Computed values

A film, in (11-20) orientation, of barium palladium phosphide BaPdP (about 8 Å thick (on the ordered crystal's own axes), with La for the outermost Ba) was studied in HISS, where its work function equals 3.93 eV.
the intermetallic Ru5Co3 (11-20) surface [P3m1] (6.6 Å film) was studied in PBEsol, where its work function equals 4.57 eV.
the intermetallic NbCo3Al2 (101) surface [P4/mmm] (10.6 Å film) was studied in r²SCAN, where its work function equals 4.09 eV.
Within LDA, the (101) surface of MgTi [P4/nmm] (8.2 Å film) is found to have a work function of 3.62 eV.
Within HSE06, the intermetallic Ti3PdAl2 (100) surface [Cmmm] (3.8 Å film) is found to have a work function of 3.84 eV.
The (001) surface of lanthanum nickel sulfide La2NiS [Cmcm] (4.1 Å film) was studied in HSE06, where its work function equals 2.49 eV.
A film, in (11-20) orientation, of intermetallic SrAu2Ga2Sn (about 9 Å thick) was studied in OFR2, where its work function equals 3.75 eV.
the intermetallic Ru2PtCuAl2 (110) surface [P4/mmm] (8.5 Å film) was studied in GAM, where its work function equals 4.63 eV.